{"formula": "Sc₆Sn₂C", "sg": "Fm3̄m", "xc": "LDA", "density of states within about 0.2 eV of the Fermi energy [states/eV per atom]": 0.954}
{"formula": "LaAu2Ge2", "sg": "I4/mmm", "xc": "LDA (VWN)", "density of states within about 0.2 eV of the Fermi energy [states/eV per atom]": 0.290}